DFT results

F-43m InP containing 6.1×10²⁰ cm⁻³ of Ge_P defects (3.12% of P sites), ordered doping with neutral centers, lattice parameters constrained to undoped r2SCAN+rVV10 values, excluding spin-orbit coupling by r2SCAN meta-GGA (remark: not checked against measurements) => valence band maximum relative to the Fermi level in the undoped crystal with the same hole density and a uniform neutralising background 0.175 eV
F-43m SiGe containing 7.3×10²⁰ cm⁻³ of Al_Si defects (3.12% of Si sites), ordered alloy, neutral dopants in a periodic supercell, undoped r2SCAN lattice parameters, without SOC by r2SCAN meta-GGA (remark: not checked against measurements) => valence band maximum relative to the Fermi level in the undoped crystal with the same hole density and a uniform neutralising background 0.295 eV
Si (Fd-3m) with Ga on 0.781% of the Si sites (3.9×10²⁰ cm⁻³), periodic array of neutral dopants, at the undoped r2SCAN lattice, no spin-orbit coupling by TASK on r2SCAN geometries (remark: not checked against measurements) => penetration of the Fermi level into the valence band 0.183 eV, εc − εF 1.149 eV
3C-SiC (F-43m) with Ga on 1.56% of the Si sites (7.6×10²⁰ cm⁻³), periodic array of neutral dopants, at the undoped r2SCAN lattice, no spin-orbit coupling by LAK on r2SCAN geometries (remark: not checked against measurements) => valence band maximum relative to the Fermi level in the undoped crystal with the same hole density and a uniform neutralising background 0.099 eV
2H-MoS2 (P63/mmc) doped on the S site to P/(P + S) = 6.25% (2.3×10²¹ cm⁻³), bulk layered structure, periodically repeated neutral impurities, r2SCAN+rVV10 lattice of the pure host, spin-orbit coupling not included by HSE06 on r2SCAN+rVV10 geometries (remark: not checked against measurements) => rigid-band EV − EF of the undoped host at the same hole density 0.717 eV, N(EF) of the undoped host with rigid bands at the same hole concentration 9.9e+21 per eV per cm³
F-43m InAs containing 5.6×10²⁰ cm⁻³ of Zn_In defects (3.12% of In sites), ordered doping with neutral centers, lattice parameters constrained to undoped r2SCAN+rVV10 values, excluding spin-orbit coupling by TASK on r2SCAN geometries (remark: not checked against measurements) => rigid-band EV − EF of the undoped host at the same hole density 0.188 eV, N(EF) of the undoped host with rigid bands at the same hole concentration 4.5e+21 per eV per cm³
Ge-doped GaAs (F-43m, 6.25% of As sites substituted, 1.4×10²¹ cm⁻³), periodic dopants in charge state q = 0, undoped lattice parameters from r2SCAN, w/o SOC by LAK on r2SCAN geometries (remark: not checked against measurements) => penetration of the Fermi level into the valence band 0.305 eV, εc − εF 1.630 eV
heavily doped Ge (Fd-3m) with Al substituting for 1.85% of the host atoms (8.1×10²⁰ cm⁻³), periodic dopants in the neutral charge state, undoped r2SCAN lattice vectors, spin-orbit effects omitted, bottom of the conduction band taken at L by TASK on r2SCAN geometries (remark: not checked against measurements) => penetration of the Fermi level into the valence band 0.387 eV, εc − εF 1.160 eV
InAs (F-43m) with C on 3.12% of the As sites (5.6×10²⁰ cm⁻³), periodic array of neutral dopants, at the undoped r2SCAN+rVV10 lattice, no spin-orbit coupling by r2SCAN meta-GGA (remark: not checked against measurements) => rigid-band EV − EF of the undoped host at the same hole density 0.182 eV, N(EF) of the undoped host with rigid bands at the same hole concentration 4.7e+21 per eV per cm³
Ge (Fd-3m) with Al on 3.12% of the Ge sites (1.4×10²¹ cm⁻³), periodic array of neutral dopants, at the undoped r2SCAN lattice, no spin-orbit coupling, conduction band edge taken at L by TASK on r2SCAN geometries (remark: not checked against measurements) => penetration of the Fermi level into the valence band 0.517 eV, εc − εF 1.306 eV
Si3Ge (P-4m2) with Al on 2.08% of the Si sites (7.5×10²⁰ cm⁻³), ordered alloy, periodic array of neutral dopants, site beside 2 Si and 2 Ge, at the undoped r2SCAN lattice, site symmetry mm2, no spin-orbit coupling by HSE06 on r2SCAN geometries (remark: not checked against measurements; another form is close in energy, and other methods may prefer it) => valence band maximum relative to the Fermi level in the undoped crystal with the same hole density and a uniform neutralising background 0.295 eV
SiGe (F-43m) with Ga on 1.56% of the Si sites (3.7×10²⁰ cm⁻³), ordered alloy, periodic array of neutral dopants, at the undoped r2SCAN lattice, no spin-orbit coupling by TASK on r2SCAN geometries (remark: not checked against measurements) => rigid-band EV − EF of the undoped host at the same hole density 0.213 eV, N(EF) of the undoped host with rigid bands at the same hole concentration 2.7e+21 per eV per cm³